Simulation summary

r2SCAN run on neodymium orthoantimonate (space group No. 14) finished: average electron effective mass = 0.57 m_0
r2SCAN run on In2PdRh (space group No. 123) finished: calculated band gap Eg = 0.00 eV
r2SCAN run on Rh9La2Sr (space group No. 166) finished: closest Rh–Rh contact distance = 2.61 Å, distance between the nearest lanthanum and rhodium atoms = 3.06 Å, distance between the nearest strontium and rhodium atoms = 3.08 Å
r2SCAN run on Ba2Sn(OH)8 (space group P21/c) finished: effective hole mass along a direction tilted 9° from the c axis = 8.2 m_0, hole effective mass along [010] = 9.9 m_0, hole effective mass at 9° from the normal to the bc plane = 25 m_0
r2SCAN run on CuLa8Si2 (space group No. 12) finished: stiffness matrix element C44 = 26.4 GPa, stiffness matrix element C55 = 14.9 GPa, stiffness matrix element C66 = 23.0 GPa, stiffness matrix element C15 = -9.5 GPa, stiffness matrix element C25 = -0.6 GPa, stiffness matrix element C35 = -2.9 GPa
r2SCAN run on BaCuP (space group P-6m2) finished: average Ba Bader charge = 1.29 e, average Cu Bader charge = -0.01 e, average P Bader charge = -1.28 e
r2SCAN run on GaZrPt2 (space group No. 63) finished: distance between the nearest platinum and gallium atoms = 2.54 Å, distance between the nearest zirconium and gallium atoms = 2.89 Å
r2SCAN run on SnZn5Y6 (space group No. 71), 119Sn Mössbauer parameters finished: Sn isomer shift relative to CaSnO3 or SnO2 = 1.85 mm/s, quadrupolar splitting for Sn = -0.07 mm/s, electric field gradient Vzz at Sn = 0.85 ×10²¹ V/m², EFG asymmetry parameter η at the Sn site = 0.49
r²SCAN+rVV10 run on BiSrBSe4 (space group No. 12) finished: average volume per atom = 26.6 Å³ per atom
r²SCAN+rVV10 run on SbH4PO4F6 (space group No. 15) finished: average electron effective mass = 0.94 m_0
r²SCAN+U run on CaMoP2O8 (space group No. 12) finished: largest spin magnetic moment in an atom-centered sphere = 1.10 μB
HSE06 run on strontium triarsenide (space group No. 12) finished: calculated minimum direct band gap = 0.60 eV, calculated band gap with SOC = 0.39 eV, calculated smallest same-k valence-to-conduction gap with SOC = 0.59 eV